Calculated properties

## interstitial F in amorphous InGaZnO4 of low density (4.75 g/cm³), at a site where it rests at charge -1 as a fluoride ion, with F bonded to Zn at 1.96 Å, Zn at 2.15 Å, Zn at 2.27 Å, Fermi level at the conduction band minimum, against ½F2
HSE06 (relaxed in HSE06) results
remark: a learned potential made the glass; not checked against measurements; one site in one model
formation energy (charge -1): -3.55 eV

## magnesium-doped Hf0.5Zr0.5O2 in the polar Pca2_1 phase, Mg on 3.12% of cation sites with compensating V_O on 1.56% of O sites, (111) film, +1% biaxial strain, Zr16Hf15MgO63 SQS cell, single domain, axis 1 = long axis, axis 3 ∥ P (fluorite reference)
r2SCAN+rVV10 results
clamped-ion piezoelectric constant e33: 0.59 C/m²
internal-strain part of the piezoelectric constant e33: -1.85 C/m²
clamped-ion elastic constant C33: 424 GPa

## dissociation of gaseous RuF(OH) into RuF and OH
PBE0-D3(BJ)//ωB97X-D3(BJ) results
remark: not checked against measurements
bond dissociation energy at 0 K: 4.07 eV

## isolated neutral Rb–Lu diatomic system, lowest electronic state found, unrestricted calculation
scalar-relativistic ωB97M-V results
remark: unlike r2SCAN's
net number of unpaired spins (0.5 Å apart): 0.00
net number of unpaired spins (1.2 Å apart): 2
net number of unpaired spins (1.3 Å apart): 2
net number of unpaired spins (1.4 Å apart): 2
net number of unpaired spins (1.5 Å apart): 2

## Si (Fd-3m) with Bi on 0.781% of the Si sites (3.9×10²⁰ cm⁻³), periodic array of neutral dopants, at the undoped r2SCAN lattice, no spin-orbit coupling
HSE06 on r2SCAN geometries results
remark: not checked against measurements
Fermi level above the conduction band edge (undoped host with as many electrons in rigid bands): 0.166 eV
density of states at the Fermi level (undoped host with as many electrons in rigid bands): 4.3e+21 per eV per cm³

## amorphous InGaZnO_x (In/Ga/Zn molar ratio 3/1/2), In atom (bonded to 5 O; 3.38 Å from the defect) at an O vacancy holding one H (charge +1; as H on metal; the missing O was bonded to 2 In, 1 Ga and 1 Zn; nearest metals Zn at 2.0 Å, In at 2.1 Å, Ga at 2.3 Å, In at 2.5 Å and Zn at 3.2 Å)
r2SCAN results
remark: such values missed their lab check, which had only other elements; a learned potential made the glass
quadrupole coupling C_Q of ¹¹⁵In: 112 MHz
field-gradient asymmetry η: 0.68

## Al0.67Sc0.33N with 16.7% cation-site B doping in the layered-hexagonal (h-BN-type) phase, layers held planar, εxx = εyy = -3% referred to the wurtzite phase's (0001) plane, one SQS realization, Al24Sc16B8N48
r2SCAN+rVV10 results
mean Bader charge of Al: 2.49 e
mean Bader charge of Sc: 1.87 e
mean Bader charge of B: 2.25 e
mean Bader charge of N: -2.25 e

## the coincidence interface of Ru(0001) with TiN(001), matched at 16:11 surface cells, rotated by 4.3°, TiN strained by 3.1% and -0.2%
RPBE results
remark: not checked against measurements; an idealized interface; its electronic or magnetic state is unsure
work of cleaving inside the Ru, leaving its interfacial layer attached: 4.26 J/m²

## the reaction CH3C(CH2)(CH3)N* → CH3C(CH2)CH3* + N* on W(110)
RPBE//rev-vdW-DF2 results
activation barrier from the adsorbed reactant: 0.74 eV

## OH-terminated amorphous SiO2 (4.1 OH nm⁻²), bis(ethylcyclopentadienyl)ruthenium adsorbed on a full inhibitor layer of butylphosphonic acid (bound by BuPO3H2 + OH* → PC4H10O3* + H2O; 3.4 per nm²), surface cell area 1.45 nm²
HSE06-D3(BJ)//r2SCAN+rVV10 results
remark: not checked against measurements; one patch of a glass that a learned potential made; the slab has a lower form
molecular adsorption energy (negative if bound): -0.86 eV

## amorphous InGaZnO_x (In/Ga/Zn molar ratio 1/3/2), O atom (bonded to 3 Ga at 1.84 to 1.91 Å), defect-free, melt-quenched sample 2
LAK on r2SCAN geometries results
remark: such values missed their lab check; a learned potential made the glass
quadrupole coupling C_Q of ¹⁷O: 4.81 MHz

## amorphous InGaZnO_x (In/Ga/Zn molar ratio 2/1/1), O atom (bonded to 1 In, 1 Ga and 1 Zn; 2.69 Å from the defect) at interstitial H (charge -1; as H on metal; nearest metals Zn at 1.7 Å, In at 2.0 Å, Ga at 2.7 Å, In at 3.2 Å and In at 3.3 Å)
HSE06 on r2SCAN geometries results
remark: such values missed their lab check; a learned potential made the glass; usually not the lowest form at this charge
quadrupole coupling C_Q of ¹⁷O: 6.09 MHz

## decomposition of adsorbed SiI2OC(CH3)(CHC(CH3)(O)) to adsorbed acetylacetonate and adsorbed SiI2 on the silicon-terminated (111) surface of CoSi2, acac: acetylacetonate
optB88-vdW//rev-vdW-DF2 results
remark: not checked against measurements
reaction energy (each species adsorbed separately): 0.41 eV

## fcc Al Σ3 (110)/(114) [1-10] asymmetric tilt grain boundary
r2SCAN results
radius of the largest interstitial hole, to the nearest nucleus: 2.13 Å

## Cu (copper) (space group No. 225), diffusion of interstitial carbon, rate-limiting transition state for 3D diffusion, C adjacent to 6 Cu
r2SCAN results
vibrational energy ħω of C in the fixed host (lower of two modes across the path): 41 meV
vibrational energy ħω of C in the fixed host (higher of two modes across the path): 111 meV

## gas-phase dissociation InHMeCl → InHCl + CH3
B2GP-PLYP-D3(BJ)//ωB97X-D3(BJ) results
remark: not checked against measurements
bond dissociation energy at 0 K: 2.63 eV

## scandium-doped wurtzite GaN, 25% of cation sites, column-ordered along the c direction, Ga36Sc12N48 supercell, zero stress
r2SCAN+rVV10 results
density: 5.366 g/cm³
effective polar phonon frequency (perpendicular to c): 544 cm-1
effective polar phonon frequency (along c): 490 cm-1

## free-standing HfO2 slab (parent phase: polar orthorhombic Pca21, orientation: (111), cation layers: 5), polar axis: c, adsorbed HF: 4 per face, cell area: 45 Å²
PBEsol on r2SCAN+rVV10 geometries results
remark: not checked against measurements
energy of the crystal that it was cut from relative to the bulk monoclinic (P21/c) phase: 60.0 meV per cation

## a-SiCN:H (39 at.% H, Si36N22C28H54), one Cl2 molecule, most favorable site in one cell, center to nearest glass atom 1.72 Å before insertion, shortest contact after insertion 2.32 Å for Cl–N, no thermal motion
r2SCAN+rVV10 results
remark: the glass is a bond-switching model; for the intact gas, which may also react with the glass
Bader charge of the molecule: -0.29 e
bond length in the molecule: 2.140 Å
largest displacement of an atom of the glass: 0.82 Å
strain energy of the glass: 0.28 eV

## one N atom replacing one O atom in amorphous In-Ga-Zn oxide (In:Ga:Zn atomic ratio 3:1:1), O site originally coordinated by two Ga at 1.85 and 1.95 Å and one In at 2.16 Å
HSE06 results
remark: a learned potential made the glass; not checked against measurements, and a related check on crystals missed; one site in one model
reaction energy of filling the O vacancy (negative if favourable) (from ½N2, charge 0 when empty and -1 when filled, Fermi level at the conduction band minimum): 0.99 eV
reaction energy of filling the O vacancy (negative if favourable) (from ½N2, charge +2 when empty and -1 when filled, Fermi level at the conduction band minimum): 3.39 eV

## bare α-Al2O3(0001), O atom (bonded to C, and to Al of the surface; accepting an H bond from O) of intact adsorbed hexafluoroacetylacetone (enol), coverage 0.73 per nm²
r2SCAN on r2SCAN+rVV10 geometries results
remark: at best metastable, as a reacted form is lower; a bond of the surface opens
Bader charge of O (ground state): -1.31 e
Bader charge of O (with the core hole, counting its charge): -0.74 e
adsorbate's gain of Bader electrons with the core hole (which overstates the charge transfer): 0.22

## Si(100)-(2×1), with one H on each dimer atom, ordered monolayer of the alkyne C10H18 (Si-H* + R-C≡CH → Si-CH=CHR*, R = octyl), 3.38 molecules per nm², 2 per cell
rev-vdW-DF2 results
number of gauche bonds in the tails: 0 per cell
mean number of bonds to the surface: 1 per molecule
mean bond length from the molecule's C to the surface's Si: 1.87 Å

## tetragonal (P42/nmc) Hf0.75Zr0.25O2 with uncompensated vacancies on 4.69% of the O sites, stress-free, one quasi-random Hf24Zr8O61 cell
r2SCAN+rVV10 results
mean Bader charge of Hf: 2.71 e
mean Bader charge of Zr: 2.32 e
mean Bader charge of O: -1.37 e

## 2H-MoSe2 (space group P63/mmc), Br on Se's site
HSE06 results
remark: a charge may not be stable; this method missed its lab check
lowest stable charge: -1 e